Calculated properties

interstitial Se inside the layer in free-standing monolayer WSSe (Janus 2H) by r²SCAN+rVV10 (remark: the same atoms are lower as another defect; not checked against measurements) -> binding energy of the free neutral atom to the sheet (positive if bound) -4.21 eV
adatom of Au on free-standing monolayer MoS2 (2H) under 2% biaxial compression by r²SCAN+rVV10 (remark: not checked against measurements) -> binding energy of the free neutral atom to the sheet (positive if bound) 1.03 eV
an adatom of Cl on free-standing monolayer PdSe2 (pentagonal) by HSE06 (remark: not checked against measurements) -> binding energy of the free neutral atom to the sheet (positive if bound) 1.10 eV
freestanding 1T-HfSe₂ monolayer with one Al adatom by r²SCAN+rVV10 (remark: depends on the cell's size; not checked against measurements) -> binding energy of the free neutral atom to the sheet (positive if bound) 2.31 eV